Simulation summary

We ran r2SCAN on AuNbTaC in R3m and found that its reflectance at 450 nm is 47 %, its reflectance at 550 nm is 50 %, its reflectance at 633 nm is 51 % and its reflectance at 650 nm is 52 %.
We ran r2SCAN on BiSr<sub>3</sub>O<sub>6</sub> in R-3 and found that its average Bader volume per Sr atom is 17.9 Å³, its average Bader volume per Bi atom is 12.8 Å³ and its average Bader volume per O atom is 18.0 Å³.
We ran r2SCAN on IrMn<sub>2</sub>Si in I-4m2 and found that its average Bader charge of Mn is 0.65 e, its average Bader charge of Ir is -1.43 e and its average Bader charge of Si is 0.13 e.
When HgTlCsBr<sub>4</sub> in P2<sub>1</sub>/m is calculated with r2SCAN+rVV10, the calculated direct band gap is 2.78 eV and the bandgap calculated with spin–orbit coupling (SOC) is 2.67 eV.
We ran r2SCAN on BaSr3In4 in P4/mmm and found that its volume per atom is 34.8 Å³/atom.
When Ba<sub>2</sub>CoP<sub>2</sub>O<sub>8</sub> in P2<sub>1</sub>/c is calculated with r2SCAN+U, the mean Co spin moment together with the spin it induces in its surroundings is 3 μB.
When InPd<sub>2</sub>Er<sub>2</sub> in P4/mbm is calculated with r2SCAN, the nearest-neighbour Pd–Pd distance is 2.78 Å, the nearest-neighbour Er–Pd distance is 2.81 Å and the nearest-neighbour Pd–In distance is 3.02 Å.
We ran r2SCAN+rVV10 on UBaTl<sub>2</sub>Cl<sub>8</sub> in Pmmm and found that its absolute value of the spin moment μ<sub>S</sub> at the U site (SOC included) is 1.80 μB and its net spin moment with SOC is 1.91 μB per formula unit.
We ran r2SCAN on Pt<sub>2</sub>Ni<sub>5</sub>V<sub>2</sub> in P-1 and found that its net magnetization is 0.00 μB per atom.
When CuNi<sub>2</sub>Ge<sub>4</sub> in R-3m is calculated with r2SCAN, the nickel 3d density of states at the Fermi energy per eV per nickel atom is 0.36, the copper 3d density of states at the Fermi energy per eV per copper atom is 0.16, the germanium 4s density of states at the Fermi energy per eV per germanium atom is 0.067 and the germanium 4p density of states at the Fermi energy per eV per germanium atom is 0.29.
When LaSe2 in P21/c is calculated with r2SCAN+rVV10, the average Bader volume per La atom is 21.0 Å³ and the average Bader volume per Se atom is 28.5 Å³.
When V2CoIrSi2 in Pm is calculated with r2SCAN shifted to the HSE06 gap, the calculated excess of the optical onset over the energy gap is 0.50 eV, the direct absorption onset at α = 10 μm⁻¹ is 2.02 eV, the optical absorption coefficient for vertical transitions at a wavelength of 589 nm is 21 per μm and the η<sub>max</sub> of an ideal 0.5 μm thick solar cell (direct transitions only) is 20.7 %.
We ran r2SCAN+rVV10 on C12H16F6N2O4V2 in P-1 and found that its elastic tensor component C<sub>24</sub> is 2.3 GPa, its elastic tensor component C<sub>25</sub> is 2.5 GPa, its elastic tensor component C<sub>26</sub> is 1.2 GPa, its elastic tensor component C<sub>34</sub> is -3.7 GPa, its elastic tensor component C<sub>35</sub> is -33.5 GPa and its elastic tensor component C<sub>36</sub> is 3.7 GPa.
We ran r2SCAN on Zn<sub>3</sub>Cu<sub>2</sub>Ca<sub>2</sub> in C2/m and found that its elastic tensor component C<sub>44</sub> is 54.5 GPa, its elastic tensor component C<sub>55</sub> is 24.9 GPa, its elastic tensor component C<sub>66</sub> is 24.2 GPa, its elastic tensor component C<sub>15</sub> is -4.5 GPa, its elastic tensor component C<sub>25</sub> is 6.8 GPa and its elastic tensor component C<sub>35</sub> is 11.7 GPa.
We ran r2SCAN+rVV10 on orthorhombic NaInNpS4 in No. 74 and found that its hole effective mass along the b axis is 3.4 m₀ and its c-axis hole effective mass is 28 m₀.
We ran r2SCAN on Mg3Ni2Ga9 in Immm and found that its reflectance trough wavelength is 480 nm and its reflectivity at the dip is 64 %.